- TaCl5 on the fully Si–H terminated 4H-SiC(0001) surface, adsorbed without dissociation, 1.02/nm²: r2SCAN+rVV10 shortest adsorbate-surface Cl(ads)···H(surf) contact (non-bonded) 2.98 Å, largest change in Ta-Cl bond length on adsorption 0.002 Å